Computed values

Q: What does HSE06-D3//r²SCAN+rVV10 give for SiH2(NEt2)2 adsorbed on Si(100)-(2×1), with one H on each dimer atom (undissociated, 0.42 molecules/nm²) (remark: not checked against measurements)?
A: The adsorption energy (negative if bound) is -0.76 eV.

Q: What does HSE06-D3//r²SCAN+rVV10 give for SiH₂I₂ on α-cristobalite SiO₂(101) with 2.4 trimethylsiloxy and 2.4 OH groups per nm² (undissociated, 0.61 molecules/nm²) (remark: not checked against measurements; one of several forms of this termination)?
A: The adsorption energy (negative if bound) is -0.66 eV.

Q: What does RPBE give for adsorbed Br atom on the bare (110) surface of RuAl (1.00 adsorbates per nm²) (remark: the same calculation in r2SCAN+rVV10 missed its lab check)?
A: The adsorption energy (negative if bound) is -2.87 eV and the binding energy relative to ½ Br₂ (negative = more stable than ½ Br₂) is -1.75 eV.

Task: estimate the r²SCAN+rVV10//rev-vdW-DF2 result for Si2Cl6 adsorbed on Si-terminated tetragonal MoSi2(112) (remark: the same calculation in rev-vdW-DF2 missed its lab check).
Answer: adsorption energy E_ads (negative = bound) -0.60 eV and formation energy relative to HCl(g), SiH₄(g) and H₂(g) -5.51 eV

Q: What does rev-vdW-DF2//r²SCAN+rVV10 give for AlCl3 adsorbed on fluorinated anatase TiO2(001), with 4.7 terminal F per nm² (undissociated, 0.78 molecules/nm²) (remark: not checked against measurements; the real surface's reconstruction is left out; counts from the monomer, though the vapour can be largely dimers)?
A: The adsorption energy (negative if bound) is -1.43 eV.

Task: estimate the RPBE-D3//r²SCAN+rVV10 result for WCl5 adsorbed on amorphous Al2O3 with 7.2 OH per nm² (coverage 0.90 per nm², intact) (remark: not checked against measurements; one small patch, and a learned potential made the glass; the surface is metastable, as it has a lower form).
Answer: adsorption energy (negative if bound) -1.96 eV

Task: estimate the rev-vdW-DF2 result for C₂H₄(ads) on clean Mo(110) (undissociated, 0.89 molecules/nm²) (remark: the same calculation in r2SCAN+rVV10 missed its lab check; at best metastable, as a reacted form is lower in r2SCAN+rVV10).
Answer: adsorption energy (negative if bound) -1.80 eV

Task: estimate the RPA+rSE@PBEsol//r²SCAN+rVV10 result for HfCl₄ adsorption on chlorinated monoclinic HfO₂(1̄11) bearing 2.3 μ1-Cl and 6.9 μ2-Cl per nm² (undissociated, 0.76 molecules/nm²) (remark: not checked against measurements).
Answer: adsorption energy (negative if bound) -0.59 eV

Q: What does optB88-vdW//rev-vdW-DF2 give for Ru(tmm)(CO)3 adsorbed on Ru(0001) precovered with 7.5 NH per nm² (1.59 nm² cell, tmm: trimethylenemethane) (remark: the same calculation in rev-vdW-DF2 missed its lab check on clean surfaces)?
A: The adsorption energy E_ads (negative = bound) is -2.39 eV.

Q: What does r²SCAN+rVV10 give for atomic F adsorbed on Si0.5Ge0.5(100)-(2×1), with one H on each dimer atom (0.82 adsorbates per nm²) (remark: not checked against measurements; one random arrangement of the alloy; a bond of the surface opens)?
A: The adsorption energy (negative if bound) is -3.92 eV and the binding energy relative to ½ F₂ (negative = more stable than ½ F₂) is -3.06 eV.

Task: estimate the ωB97M-V//r²SCAN+rVV10 result for SiCl₄ adsorbed on the hydroxylated monoclinic ZrO₂ (1̄11) surface (4.5 bridging OH/nm²) (undissociated, 0.75 molecules/nm²) (remark: not checked against measurements; partly dissociated, with a bond stretched by over 18%; a bond of the surface opens).
Answer: adsorption energy (negative if bound) -2.42 eV

Task: estimate the r²SCAN+rVV10//rev-vdW-DF2 result for CO* on NiSi(010) (Ni/Si termination, cell with b < a < c) (remark: the same calculation in rev-vdW-DF2 missed its lab check).
Answer: adsorption energy E_ads (negative = bound) -1.35 eV and formation energy relative to CH₄(g), H₂O(g) and H₂(g) 1.72 eV

Task: estimate the RPA@PBEsol//r²SCAN+rVV10 result for ZnEt2 adsorbed on bare cubic TaN(100), distorted (undissociated, 0.65 molecules/nm²) (remark: not checked against measurements; the thin slab distorts; the surface is metastable, as it has a lower form).
Answer: adsorption energy (negative if bound) -1.00 eV